According to MACE-MPA-0 (machine-learned potential), Ba2Cu3O5 [Immm] has a B$_{0}$ of 71 GPa.
At the PBEsol level, the (10-10) surface of FeIrGa [P-62m] (16.4 Å film) shows a work function of 4.95 eV.
According to PET-OMat-S (machine-learned potential), Ti$_{4}$Si$_{5}$Ge$_{3}$ [Cm] has a θ$_{D}$^el of 521.2 K.
According to PBEsol, Cd$_{4}$ZnS$_{5}$ [I-4] has a Voigt–Reuss–Hill shear modulus of 20.05 GPa, an aggregate Young's modulus Y (VRH) of 54.49 GPa, an elastic stiffness c11 of 85.71 GPa and an elastic stiffness c12 of 50.05 GPa.
At the r2SCAN level, the (0001) surface of Sn2Se3 [R-3c] (6.5 Å film) shows a mean nearest-neighbour (NN) spacing of 2.740 Å, a slab thickness between the outermost nuclei of 5.204 Å and a shortest interatomic contact of 2.734 Å.
At the SCAN level, Mg$_{7}$BeC$_{16}$ [Immm] (far configuration) (remark: doubtful: it includes the strain energy of another functional's geometry) shows an E$_{int}$ of the pair (< 0 for attraction) of 1.604 eV.
At the HSE06 level, the $\mathrm{Gd_{La}}$ defect (site 1 of 2) in CaLa$_{5}$S$_{8}$ [I-4] (1 of 10 replaced) (remark: doubtful: the cells may be in different spin or electronic states, so their differences needn't come from the stated change) shows a DOS near E$_{F}$ (about ±0.4 eV) of 0.215 states/eV per atom.
According to LDA, the HgZn$_{2}$SSe$_{2}$(100) surface [I-4m2] (film thickness 8.0 Å) (remark: doubtful: it includes the strain energy of another functional's geometry) has a surface energy of 0.42 J/m^2.
According to r2SCAN, the BaRhPt$_{2}$Ga$_{4}$(10-10) surface [R-3m] (film thickness 6.1 Å) has a mean nearest-neighbour (NN) spacing of 2.588 Å, a slab thickness between the outermost nuclei of 5.431 Å and a shortest interatomic contact of 2.417 Å.
At the PET-OMat-S (machine-learned potential) level, HfTaNb4B8 [C2/m] shows a B$_{0}$ of 264 GPa.
According to sX-LDA, the HfGeO$_{4}$(010) surface [P2$_{1}$2$_{1}$2] (film thickness 10.0 Å) has a computed band gap E$_{g}$ of 4.51 eV.
At the PET-OMat-S (machine-learned potential) level, the Y$_{2}$Ge$_{5}$(100) surface [Pmmn] (film thickness 5.8 Å) shows a surface energy of 1.00 J/m^2.
At the HSE06 level, the Fr$_{2}$AsOF$_{5}$(100) surface [I4mm] (film thickness 9.5 Å) shows a surface energy of 0.13 J/m^2.
At the r2SCAN level, the (11-20) surface of TiMoAlC [P63mc] (4.5 Å film) shows a DOS near E$_{F}$ (about ±0.2 eV) of 0.483 states/eV per atom.
At the SevenNet-l3i5 (machine-learned potential) level, Ba$_{3}$LaY$_{3}$O$_{9}$ [R3] (remark: doubtful: the cell and its end members may not have kept one structure) shows a mixing energy relative to Ba$_{3}$Y$_{4}$O$_{9}$ and Ba$_{3}$La$_{4}$O$_{9}$ in the R3 structure of 6.305 meV per atom.
According to HSE06, the neutral $\mathrm{V_{Zn}}$ defect (site 1 of 3) in CdHg$_{2}$Zn$_{3}$Te$_{6}$ [Cm] (36-site supercell, all Δμ = 0 relative to the elemental phases) (remark: doubtful: it includes the strain energy of another functional's geometry) has a defect formation energy of 3.08 eV.